{"compound": "Ni5AuSn6", "space_group": "R-3", "system": "at 4 GPa", "method": "r2SCAN meta-GGA", "lowest zone-center optical phonon frequency (negative if imaginary) [cm^-1]": 71.87}